First-principles data

[HSE06 hybrid DFT] BaBePH [P3m1, No. 156], (11-20) surface, 13.9-Å-thick slab: ionization potential (IP) = 4.03 eV
[GGA-PBEsol] Zr₃HfO₈ [Pmm2, No. 25], N_O (site 1 of 6), dopant: N, 12.5%: total spin moment per cell = 1 μ_B, maximum spin magnetic moment on a single atom = 0.512 μ_B
[PBEsol+U] SrAgCrTe₃ [P2₁/m, No. 11]: maximum spin magnetic moment on a single atom = 3.724 μ_B
[HSE06 hybrid DFT] Ba₆NiCu [P-31c, No. 163], Zn_Ni, 1 of 4 replaced: ΔE_sub = 0.02 eV